DFT results

With B3LYP, we obtain for a Si_Ga center in GaAlPAs (R3m) (substitution level 1/7) a calculated maximum gap around the Fermi energy of 1.521 eV and a max. atomic spin moment ms of 0.062 μB.